First-principles data

## ilmenite-type lithium metaarsenate, at 600 K
DFT-r2SCAN results
100 × F$_{cubic}$/F$_{harmonic}$ at classical thermal displacements: 16
percentage of the inverse lifetime of heat-carrying phonons due to four-phonon collisions: 12
percentage contribution of tunneling to thermal conductivity: 8

## Sr2MnHfO6 (C2/m), at 300 K
r2SCAN+U results
100 × F$_{cubic}$/F$_{harmonic}$ at classical thermal displacements: 13
percentage of the inverse lifetime of heat-carrying phonons due to four-phonon collisions: 17
percentage contribution of tunneling to thermal conductivity: 10

## Cr2Se3S (P3m1), at 300 K
r2SCAN+rVV10 results
100 × F$_{cubic}$/F$_{harmonic}$ at classical thermal displacements: 17
percentage of the inverse lifetime of heat-carrying phonons due to four-phonon collisions: 5
percentage contribution of tunneling to thermal conductivity: 0.00

## tetragonal CaCuMg$_{30}$O$_{32}$ (P4/mmm, No. 123), at 300 K
DFT-r2SCAN results
100 × F$_{cubic}$/F$_{harmonic}$ at classical thermal displacements: 12
percentage of the inverse lifetime of heat-carrying phonons due to four-phonon collisions: 4